Crystal	Space group	Case	Theory	Result
Ta2Nb4AsP5	Cm	-	PET-MAD-S 1.6 (machine-learned potential)	Voigt–Reuss–Hill shear modulus 98.24 GPa; Young's modulus (Voigt–Reuss–Hill average) 246.7 GPa; VRH Poisson's ratio 0.255; v_L (polycrystal) 6.022 km s⁻¹; speed of sound (shear waves, polycrystal) 3.451 km s⁻¹; Θ_D (elastic) 451.5 K
CdZn5SeTe5	P3m1	+2.4% biaxial strain in the (11-20) plane	Stillinger-Weber (force field)	strain-induced change in total energy 8.615 meV/atom; mean in-plane normal stress in the tension-positive convention 2.035 GPa
HfSiC2	P3m1	-	GW (G0W0 from PBE)	calculated electronic band gap 1.56 eV
MgGaAlO4 (magnesium gallium aluminum oxide)	Imma	-1.5% biaxial strain in the (001) plane	PBEsol	average electron effective mass 0.33 mₑ
TiTaN2 (titanium tantalum nitride)	P-6m2	at 4 GPa	r2SCAN+rVV10	electronic DOS in a window of about ±0.2 eV centered on the Fermi energy 0.429 states/eV per atom; average Fermi velocity 3.872 10⁵ m/s
WHfSe4 (tungsten hafnium selenide)	P3m1	-	r2SCAN	electronic DOS in a window of about ±0.2 eV centered on the Fermi energy 0.268 states/eV per atom
CdZn4Se5	I-4m2	-3% uniaxial strain along [001]	PBE	strain-induced change in total energy 2.895 meV/atom; applied uniaxial stress (σ > 0 for tension) -1.182 GPa
TiTaC2 (titanium tantalum carbide)	R-3m	-	PBE	electronic DOS in a window of about ±0.2 eV centered on the Fermi energy 0.301 states/eV per atom; average Fermi velocity 6.623 10⁵ m/s